Simulation summary

Within r²SCAN, an O atom (bonded to 2 In and 2 Zn; 3.92 Å from the defect) at interstitial H (charge -1; as a hydroxyl; nearest metals Zn at 2.4 Å, Zn at 2.6 Å, In at 2.7 Å, In at 2.8 Å and In at 2.8 Å) in amorphous In-Zn-O with In:Zn = 2:1 (remark: such values missed their lab check; a learned potential made the glass; it may ionize in a larger cell; metals trap two of the electrons, and in HSE06 such forms are almost never as stable as charge +1) is found to have an oxygen-17 quadrupolar coupling C_Q of 4.52 MHz and an electric-field-gradient (EFG) asymmetry η of 0.33.
The reaction AsH2C(CH3)3(g) → AsHC(CH3)3* + H* (dissociative adsorption; AsHC(CH3)3 goes to the Ga atom and H to the As atom) at two bonded surface atoms (bare Ga and bare As) on clean GaAs(111)A-(2×2) surface (1.66 nm² cell) was studied in ωB97M-V//r²SCAN+rVV10 (remark: not checked against measurements), where its adsorption energy of the reactant before it reacts (negative values mean binding) equals -0.76 eV and its reaction energy relative to the separated reactants equals -0.62 eV.
Within r²SCAN, InGaZnO4:W (R3m) at a doping concentration of 4.9×10²⁰ cm⁻³ (4% of Ga replaced) (crystal with Ga and Zn in separate layers, periodic array of neutral dopants, at the undoped r2SCAN lattice, site symmetry 3m, no spin-orbit coupling) (remark: the same calculation in HSE06 missed its lab check; another form is close in energy, and other methods may prefer it) is found to have a free-carrier optical mass for light polarised along c (rigid-band host, equal electron concentration) of 0.355 m_0 and a conductivity effective mass perpendicular to c (pristine host, rigid-band model, same electron density) of 0.354 m_0.
Within r²SCAN + transition-state theory, H_i in amorphous InGaZnO4 with a low mass density of 5.53 g/cm³ (168-atom sample no. 2) (remark: a learned potential made the glass; the activation energy is too high, to judge by measurements) is found to have a log10 D (cm²/s) at 100 °C, q = +1 of -18.6.
Within HSE06, a single oxygen vacancy co-decorated with H and F near the amorphous HfO2/amorphous SiO2 heterointerface (1.2 Å into the amorphous HfO2 from interface 1) (remark: one site in one model; this method missed its lab check) is found to have an A_iso(177Hf) of the atom with the highest spin population, q = +1 of 133.0 MHz.
Within r²SCAN+rVV10, a loss peak (mostly the bend of OH bonded to Mo and Si) in the infrared difference spectrum (after less before, reacting groups only, field normal to the surface, 20 cm-1 line width) of the step O-H* + O-MoOCl3* → (O)2MoOCl2* + HCl (earlier: MoOCl4 binds at O-H and loses Cl as HCl) on amorphous SiO2 surface carrying 4.1 × 10¹⁴ OH/cm² (1.5 nm² cell) (remark: such values missed their lab check in r2SCAN+rVV10; one small patch, and a learned potential made the glass; the product may have lower forms) is found to have an ω_harm of 1223 cm^-1.
The reaction Si-O + NH3 → Si-NH2 + H-O of one molecule with one Si-O bond in Zn2SiO4 (amorphous) (at one 1.6 Å bond picked for a low transition state, with the attacked Si bonded to 4 O, and the leaving O to 1 Si and 1 Zn at an angle of 109° to the bond) was studied in transition-state theory on r²SCAN+rVV10 (remark: not checked against measurements; a learned potential made the glass; other bonds change too; the search is unsure in glasses with a metal; leaves out any barrier to the bond's final parting; includes a lasting rearrangement of the glass; no tunnelling or back reaction), where its log10 per-bond rate (s⁻¹, equilibrated with 1 bar of gas, 400 °C) equals 2.3 and its log10 per-bond rate (s⁻¹, equilibrated with 1 bar of gas, 900 °C) equals 3.4.
Within RPBE//r²SCAN+rVV10, the reaction Cu* + Cl* + CH3OH(g) → Cu vacancy + Cu(OCH3)(g) + HCl(g) at a top Cu atom (originally bonded to 3 Cl) on CuCl(110) (1.60 nm² cell) (remark: r2SCAN+rVV10 missed its lab check on which materials etch; the whole slab distorted, so it may not be the real surface) is found to have a net reaction energy per atom removed of 2.82 eV.
Ge_La-Ge_La in hexagonal La2O3 (#164) (charge +1, spin 1/2, about C1 symmetry, nucleus: La with 7 O at 2.31 to 3.03 Å, 4.89 Å from the atom with the most spin) was studied in r²SCAN on HSE06 geometries (remark: this charge is never the stable one; the isotropic part lacks core polarization), where its ¹³⁹La isotropic hyperfine coupling constant equals 15.6 MHz and its ¹³⁹La dipolar hyperfine term A_dip (A∥ = A_iso + 2A_dip) equals 2.70 MHz.
An O atom (bonded to 2 In and 2 Zn; 3.36 Å from the defect) at an O vacancy (charge 0; the missing O was bonded to 3 In and 1 Zn; nearest metals Zn at 1.7 Å, In at 2.0 Å, In at 2.2 Å, In at 2.8 Å and Zn at 3.0 Å) in a-In–Ga–Zn–O with cation ratio In:Ga:Zn = 5:1:3 was studied in r²SCAN (remark: not checked against measurements; a learned potential made the glass; it may ionize in a larger cell; with the core hole its sign may differ), where its ΔEB(O 1s, initial state) with respect to the pristine-film O average equals -0.01 eV and its initial-state contribution to the O 1s binding energy shift, referenced to the same atom with no defect present equals -0.09 eV.
Within r²SCAN, chlorine substituting for oxygen in amorphous indium zinc oxide with In:Zn = 1:2 (mean over sites) (remark: a learned potential made the glass; not checked against measurements; the sites that gave a value needn't be typical; some of the neutral vacancies are shallow in r2SCAN, and may ionise in a larger cell) is found to have a Fermi level, counted upwards from the conduction band minimum, at which the ion takes two electrons and parts into a neutral O vacancy and a distant ion (charge +1) of 0.74 eV.
the aqueous speciation reaction [TeO(OH)2(H2O)] + C3H4O4 = [Te(C3H3O4)(OH)3] + H2O (ligand, in any protonation state: malonate) was studied in ωB97M-V/C-PCM//B3LYP-D4 with no outer waters (remark: not checked against measurements, and ωB97M-V/SMD's mean absolute error on binding constants is 9.3 log units), where its log K at 25 °C equals 4.9.
Within HSE06, Nb_Zr-Sr_Zr in m-ZrO2 (charge 0, spin 1/2, about C1 symmetry, nucleus: Zr with 7 O at 2.04 to 2.32 Å, 3.91 Å from the atom with the most spin) (remark: this charge is never the stable one; the isotropic part lacks core polarization) is found to have an anisotropic component (A∥ − A_iso)/2 of the ⁹¹Zr hyperfine tensor of -3.48 MHz.
the reaction Al(C2H5)3* → Al(C2H5)2* + C2H5* on Al/Ir-terminated IrAl(110) precovered with 3.9 C2H5 per nm² (1.02 nm² cell) was studied in r²SCAN+rVV10//rev-vdW-DF2 (remark: the same calculation in rev-vdW-DF2 missed its lab check on clean surfaces' barriers), where its TS energy vs. gas-phase reactant equals -1.19 eV.
The etch step (*Ge)(*GeF)2GeF + H2O(g) → (*Ge)(*GeF)GeF(OH) + *GeHF (H2O breaking the Ge-Ge chain bond) on F-covered Ge(110) with one adatom bound to each topmost Ge (1.36 nm² cell) was studied in HSE06-D3(BJ)//r²SCAN+rVV10 with a ωB97M-V cluster correction (remark: r2SCAN+rVV10 missed its lab check on barriers), where its reaction barrier measured from the adsorbed initial state equals 1.91 eV, its ΔETS vs. isolated reactants equals 1.41 eV and its backward activation energy Ea,b equals 0.95 eV.
Within RPBE, a single Sb adatom on Ru(0001), with a full layer of H in fcc hollows (remark: the same calculation in r2SCAN+rVV10 missed its lab check on barriers) is found to have a minimum activation energy for surface diffusion by hopping of 1.032 eV.
Within HSE06-D3//r²SCAN+rVV10, SiH2I2 on rutile TiO2(110) with a fluorinated surface of 5.2 terminal and 5.2 bridging F per nm² (coverage 0.87 per nm², reacted: split into SiHF2I (with F2 from the surface, unbound) and HI (unbound), 1 Si-H and 1 I-Si bonds opened and 1 I-H bond formed) (remark: not checked against measurements; electrons probably enter the slab's conduction band, so it's sensitive to the cell and method; depends on the slab's thickness; the surface is metastable, as it has a lower form; other products may be lower) is found to have a reactive adsorption energy from the gas (negative if exothermic) of -1.65 eV.
Within r²SCAN+rVV10, bilayer of CdI2-type ZnBr2 on ZrS2 with parallel layers in AbC/AbC stacking (sites lettered from the bottom, anions in capitals, strained to a common lattice) (remark: not checked against measurements) is found to have a VBM at Γ relative to the vacuum level above of -6.765 eV, a fraction of the VBM state localized on layer 1 from the bottom of 100 %, a fraction of the VBM state localized on layer 2 from the bottom of 0.00 %, a M-point conduction-band minimum (CBM) measured from the upper-surface vacuum level of -5.182 eV, a contribution of layer 1 from the bottom to the conduction band minimum of 99 % and a contribution of layer 2 from the bottom to the conduction band minimum of 1 %.
Pca2₁ ZrO2 with Ga on 3.12% and V on 3.12% of the cation sites (stress-free, one quasi-random Zr30GaVO64 cell, uniform polarization reversal with the polar and spacer layers swapping roles) was studied in r²SCAN+rVV10, where its transition-state volume per cation equals 33.89 Å^3 and its computed bandgap (at the transition state) equals 2.4 eV.
SiClOCH3(ads) → SiOCH3(ads) + Cl(ads) on clean Si-terminated ZrSi2(021), axes c < a < b was studied in r²SCAN+rVV10//rev-vdW-DF2 (remark: not checked against measurements), where its ΔE_rxn (species adsorbed separately) equals -0.76 eV.
Within r²SCAN+rVV10, the reaction Mn* + 2 Cl* + 2 CF3COOH(g) → Mn vacancy + Mn(CF3COO)2(g) + 2 HCl(g) at a top Mn atom (originally bonded to 5 Cl) on MnCl2(10-14) (1.58 nm² cell) (remark: this method missed its lab check on which materials etch) is found to have a net reaction energy per atom removed of 3.13 eV.
The reaction OH* + AcOH → OAc* + H2O (surface group's replacement) on hydroxylated bixbyite In2O3(111) with 3.4 bridging OH/nm² (1.78 nm² cell) was studied in RPBE//r²SCAN+rVV10 (remark: not checked against measurements; a more strongly bound state lies off this path), where its adsorption energy of the reactant before it reacts (negative values mean binding) equals -0.11 eV.
Within optB88-vdW on rev-vdW-DF2 geometries, an ordered monolayer of the carboxylic acid C3H6O2 (R-COOH → RCOO* + ½ H2, R = ethyl) on unmodified nickel (111) (remark: this kind of calculation missed its lab check) is found to have a most stable coverage by energy per molecule (among 3.85, 4.81 and 5.5) of 4.81 molecules/nm².
Within r²SCAN, an O atom (bonded to 2 Ga and 1 Zn; 3.71 Å from the defect) at interstitial H (charge -1; as a hydroxyl; nearest metals Ga at 2.4 Å, Ga at 2.4 Å, Ga at 2.7 Å, Zn at 2.8 Å and Ga at 3.1 Å) in amorphous Ga-Zn-O with Ga:Zn = 2:1 (remark: such values missed their lab check; a learned potential made the glass; metals trap two of the electrons; includes a lasting rearrangement of the glass) is found to have an oxygen-17 quadrupolar coupling C_Q of 5.39 MHz and an electric-field-gradient (EFG) asymmetry η of 0.34.